1. amorphous InZnO_x (In/Zn = 1/3), O atom (bonded to 2 In and 2 Zn at 1.92 to 2.17 Å), defect-free, melt-quenched sample 2: r²SCAN (remark: such values missed their lab check; a learned potential made the glass) ¹⁷O C_Q -2.09 MHz, quadrupolar asymmetry 0.01
2. MoP (P-6m2), unsupported 0.8-nm-thick nanosheet with (0001) faces, made, 5 atomic layers thick, Mo-terminated top and bottom, top side covered with 5.5 ordered H adatoms per nm², current in the [11-20] direction at 300 K: PBEsol on rescaled r2SCAN geometries (remark: not checked against measurements; functionals differ widely on its moments) width-normalized ballistic conductance at ΔEF = -0.2 eV 7.49 G₀/nm, width-normalized ballistic conductance at ΔEF = -0.1 eV 8.26 G₀/nm, width-normalized ballistic conductance at ΔEF = +0.1 eV 6.12 G₀/nm, width-normalized ballistic conductance at ΔEF = +0.2 eV 5.25 G₀/nm
3. low-density amorphous structure of InGaZnO4 at 5.53 grams per cubic centimetre, Ga atom (bonded to 5 O at 1.85 to 2.05 Å), defect-free, melt-quenched sample 5: r2SCAN with semicore states (remark: such values missed their lab check; a learned potential made the glass) ⁷¹Ga NMR quadrupolar coupling parameter C_Q -23.6 MHz
4. CN adlayer on Si-terminated MnP-type RhSi(011) (b < a < c), periodic surface cell of 1.58 square nanometres: rev-vdW-DF2 (remark: the surface itself rearranges; lies above a mixture of thinner and denser layers in rev-vdW-DF2) eΦ at an adsorbate coverage of 8.8 per nm² 7.92 eV, mean atoms-in-molecules (Bader) net charge per adsorbate at 8.8 per square nanometre -0.71 e
5. NiSi (Pnma), platinum at the silicon position (PtSi): r2SCAN + defect scattering theory (remark: not checked against measurements) Δρ0,avg/c in the dilute limit 13.1 μΩ cm per at.%, specific residual resistivity along the a axis (dilute limit) 9.54 μΩ cm per at.%, Δρ0,b/c in the dilute limit 13.1 μΩ cm per at.%, out-of-plane (c-axis) residual resistivity per at.%, dilute limit 16.8 μΩ cm per at.%
6. gaseous Mo(NtBu)Me⁻, triplet, anion of: (tert-butylimido)(methyl)molybdenum: PBE0-D3(BJ)//ωB97X-D3(BJ) (remark: the singlet is spin-contaminated, so the true gap is probably about twice this) singlet–triplet electronic energy gap (ES − ET) 0.30 eV
7. RP Sr3Ti2O7, film with +0.5% equibiaxial strain in the (001) plane, I4/mmm symmetry, Ruddlesden-Popper prototype cell axes, a ≤ b: LDA (remark: the same calculation in PBEsol on the r2SCAN+rVV10 structure missed its lab check) ion-clamped dielectric constant in the a direction 5.53, ε∞ along b 5.53, high-frequency dielectric constant along c 5.30
8. isolated La⁰–W⁰ atom pair, lowest-lying state found, measured from the free-atom dissociation limit: scalar-relativistic PBE0 (remark: not checked against measurements) V(r = 0.4 Å) 8746.3 eV, V(r = 0.45 Å) 6049.8 eV, V(r = 0.5 Å) 4334.8 eV, V(r = 0.6 Å) 2375.8 eV, V(r = 0.7 Å) 1357.7 eV, V(r = 0.8 Å) 803.4 eV
9. gaseous Ta(O)Me, name: methyloxotantalum: ωB97M-V//ωB97X-D3(BJ) (remark: not checked against measurements; spin-contaminated; lacks the spin-orbit correction) negative-ion vertical detachment energy 1.27 eV
10. tetragonal (P42/nmc) ZrO2 with Sc on 6.25% of the cation sites and V on 6.25% of the cation sites, stress-free, one quasi-random Zr28Sc2V2O64 cell: r2SCAN+rVV10 (remark: not checked against measurements) shortest lattice parameter of the pseudocubic cell 5.073 angstrom, intermediate axis length of the pseudocubic unit cell 5.090 angstrom, longest pseudocubic lattice parameter 5.197 angstrom
11. polar orthorhombic (Pca21) ZrO2 with Mg on 3.12% of the cation sites and compensating vacancies on 1.56% of the O sites, coherently strained (001) film, -2% biaxial, disorder represented by one Zr31MgO63 quasirandom cell, single ferroelectric domain, 1-axis long, 3-axis parallel to the fluorite-referenced polarization: PBEsol (remark: not checked against measurements; functionals disagree widely) piezoelectric coefficient e33 -0.67 C m⁻²
12. α-cristobalite SiO2(101) with 4.9 single silanols per nm², Mo atom (in Cl3HMoO; bonded to O and 3 Cl, and to O of the surface) of the adsorbed product of the step O-MoCl4* + H2O → O-MoCl3(OH)* + HCl (earlier: MoCl5 binds at O-H and loses Cl as HCl), coverage 0.61 per nm²: HSE06 ΔSCF on r2SCAN+rVV10 geometries (remark: not checked against measurements; the product may have lower forms; about the mean of a spin-split line; functionals disagree widely; less sure for a transition metal in a compound) core-level Mo 3d5/2 binding-energy shift (relative to Mo bonded to 6 C in gaseous hexacarbonylmolybdenum) 4.32 eV
13. (Y, Ta):ZrO2, antipolar orthorhombic Pbca, Y/(all cations) = 6.25%, Ta/(all cations) = 6.25%, εxx = εyy = +2% referred to the polar phase's (001) plane, this phase's own lowest-energy orientation, one SQS realization, Zr28Y2Ta2O64: r2SCAN+rVV10 Y effective coordination number 6.8, average bond distance of Y to its bonded neighbors 2.284 angstrom, Zr effective coordination number 6.7, average bond distance of Zr to its bonded neighbors 2.163 angstrom, Ta effective coordination number 6.7, average bond distance of Ta to its bonded neighbors 2.063 angstrom
14. N3≡Ga• dangling bond near the Al2O3/Al0.25Ga0.75N(0001) interface, 0.9 Å into the Al0.25Ga0.75N from interface 1, the Ga face, (0001), of Al0.25Ga0.75N against Al2O3, total charge 0, reaction: Ga• + H2 → Ga-H + H: HISS + transition-state theory with a kT/h prefactor (remark: one path at one site in one model; not checked against measurements) log10 of the ZPE-corrected forward rate constant in s⁻¹ at 125 °C 6.3, log10 of the ZPE-corrected forward rate constant in s⁻¹ at 400 °C 9.2
15. otherwise hydrogen-covered silicon (001)-(2×1) surface, reaction SiH2Cl2(g) → SiHCl2* + H* (dissociative adsorption; SiHCl2 goes to the Ge atom and H to the Si atom) at the two atoms of one dimer (bare Si and bare Ge), 2.36 nm² simulation cell: ωB97M-V//r2SCAN+rVV10 (remark: not checked against measurements) adsorption energy prior to reaction, negative for binding -0.44 eV, overall reaction energy, from the separated reactants to the product -2.36 eV
16. H2PO4⁻-assisted hydrolysis of the Si–N bond in Si(NHSiH3)3-NH2 (a silicon nitride cluster model) in aqueous solution, 3 additional explicit H₂O, etchant at 1 mol L⁻¹, associative reaction path: ωB97M-V/C-PCM//B3LYP-D4 (remark: this method missed its lab check; in ωB97M-V/SMD it lies below a neighboring minimum, so is no barrier from that side) Gibbs energy of the Si–N cleavage transition state (TS2) at 25 °C measured from the reactants at infinite separation 5.0 kJ/mol
17. Ta(NtBu)(NEt2)3 adsorbed on Si(111), with one H on each top Si atom, intact molecule, surface coverage 0.65 nm^-2: r2SCAN+rVV10 adsorbate charge state from Bader charge analysis (net charge, electron gain negative) -0.02 e, ΔE_vac on adsorption -0.17 eV
18. gas-phase abstraction Ir(EtCp)(chd) + H → Ir(cyclo[CH2CHCHCHCHCH])(EtCp) + H2, chd: 1,3-cyclohexadiene: ωB97M-V//ωB97X-D3(BJ) (remark: this method missed its lab check on transition metals' reaction enthalpies) enthalpy change from reactants to products at 298 K -54.1 kJ/mol, molar Gibbs energy change on reaction at 100 °C and a pressure of 1 bar -66.7 kJ/mol, molar Gibbs energy change on reaction at 200 °C and a pressure of 1 bar -70.4 kJ/mol, molar Gibbs energy change on reaction at 300 °C and a pressure of 1 bar -74.3 kJ/mol, molar Gibbs energy change on reaction at 400 °C and a pressure of 1 bar -78.2 kJ/mol
19. reaction Al(iPr-amd)(C2H5)* → Al(iPr-amd)* + C2H5* on Al-terminated θ-CuAl2(001), iPr-amd: N,N'-diisopropylacetamidinate: optB88-vdW//rev-vdW-DF2 (remark: the same calculation in rev-vdW-DF2 missed its lab check; the saddle has no imaginary mode on a rigid slab) activation energy (Ea) relative to the adsorbed reactant state 0.93 eV
20. (-111)-oriented monoclinic HfO2 with a bare surface, band of the Mo-Cl stretch of Cl bonded to Mo (one mode per cell) at the reacting site after the step MoO2Cl2 → MoO2Cl* + Cl*, slab model with a cell area of 1.3 nm²: r2SCAN+rVV10 (remark: not checked against measurements; the product may have lower forms) IR band intensity per simulation cell (electric field along the surface normal) 42 km/mol
21. gas-phase reaction AlMe3(PMe3) → AlMe3 + PMe3: a collision-limit estimate on CCSD(T)//PBE0-D3(BJ) (remark: not checked against measurements) log₁₀ of the upper-bound high-pressure-limit rate coefficient in s⁻¹ at 200 °C 8.6, log₁₀ of the upper-bound high-pressure-limit rate coefficient in s⁻¹ at 300 °C 10.2, log₁₀ of the upper-bound high-pressure-limit rate coefficient in s⁻¹ at 400 °C 11.3
22. [Fe(CN)3(H2O)3](aq), octahedral, doublet, ligand bound by 3 C; ligand, in any protonation state: cyanide: B3LYP-D4/C-PCM with no outer waters harmonic frequency of the highest-energy normal mode 3801 cm⁻¹
23. wurtzite AlN (P63mc), interstitial N, charge -2, spin 1/2, about Cs symmetry: DD-PBE0 on HSE06 geometries (remark: this charge is never the stable one) total net spin on aluminum atoms 0.07 electrons, total net spin on nitrogen atoms 0.93 electrons
24. H at an interstitial site in amorphous In-Ga-Zn oxide (In:Ga:Zn = 1:1:4 at. ratio), avg. over sites: HSE06 (remark: a learned potential made the glass; not checked against measurements; the RPA puts such levels lower in energy; some of its traps are shallow in r2SCAN, and may ionise in a larger cell) (+/-) thermodynamic transition level below the conduction band edge -0.59 eV, depth of the ε(+1/-1) transition level below the CBM, after any downhill hop at each charge -0.61 eV